## body-centered cubic W, (111) surface plane, slab thickness = 6.4 Å
r2SCAN results
density of states within about 0.2 eV of the Fermi level: 0.833 states/eV per atom

## tetragonal Ge₃Si in P4̄m2, Al_Ge defect (next to 4 Ge), substituted fraction x = 1/24
GFN1-xTB (tight binding) results
computed gap between filled and empty levels: 0.000 eV

## cubic BeZn₃S₄ in P4̄3m
TPSS results
hole mass (harmonic mean over directions): 0.478 m_e

## tetragonal RbBi₂ in I4₁/amd
r²SCAN+D3(BJ) results
density of states within about 0.4 eV of the Fermi level: 0.512 states/eV per atom

## monoclinic Hf₂Ti₃MoN₆ in Cm
r2SCAN results
density of states within about 0.4 eV of the Fermi level: 0.394 states/eV per atom

## rhombohedral K₄Cl₃Br in R3̄m, (0001) biaxial strain ε = +1% (a {111} plane of the underlying cubic structure)
r2SCAN results
computed widest gap near the Fermi level: 5.232 eV
computed gap between filled and empty levels: 5.232 eV

## monoclinic Zn₃S₂Se in Cc, (010) surface plane, slab thickness = 11.4 Å
LDA results
electron affinity: 3.9 eV

## orthorhombic TiO₂ in Pnma, (001) surface plane, slab thickness = 18.1 Å
PBE results
surface energy: 0.7 J/m²
experiment: TiO2 (rutile, P42/mnm): mean surface energy 2.2 J/m² (anhydrous surface)

## monoclinic AgP₂ in P2₁/c, (001) surface plane, slab thickness = 7.2 Å
r²SCAN+D4 results
remark: doubtful: it includes the strain energy of another functional's geometry
surface energy: 1.2 J/m²

## rhombohedral Al₂O₃ in R3m, neutral V_Al defect (5-fold site), 35-atom host supercell
HSE06 results
computed widest gap near the Fermi level: 3.964 eV
computed gap between filled and empty levels: 0.647 eV
net spin moment of the cell: 3 μB
largest spin moment on one atom: 0.617 μB
experiment: undoped Al2O3 (α, R-3c): band gap 8.7 eV (single crystal)

## trigonal WSSe in P3m1, P_S defect (site 1 of 4), substituted fraction x = 1/16
PBE+D3(BJ) results
lattice constant a: 3.221 Å
lattice constant c: 24.71 Å
mean distance from the doped site to its 3 nearest neighbours: 2.430 Å
change in volume per atom: -0.432 %

## rhombohedral TiCoSb in R3m, Fe_Co defect, -2% biaxial strain in the (111) plane (indexed on the ordered cell), 12.5% Fe doping
PBEsol results
lattice constant a: 4.031 Å
lattice constant c: 10.30 Å
mean distance from the doped site to its 8 nearest neighbours: 2.496 Å
change in volume per atom: 0.461 %

## orthorhombic In₂GaNAs₂ in Imm2, (100) surface plane, slab thickness = 3.8 Å
PBE+D4 results
ionization potential: 5.3 eV

## monoclinic Lu₃AlO₆ in Cm
PBE results
volume: 14 Å³ per atom

## monoclinic Pt₃Ni₄ in C2/m, (100) surface plane, slab thickness = 16.0 Å
PBE results
mean distance to the nearest neighbour: 2.529 Å
distance between the film's outermost nuclei: 15.27 Å
shortest distance between two atoms: 2.465 Å

## Zr2PtNi in P21/m, (010) surface, 6.3 Å film
PBE results
surface energy: 1.8 J/m²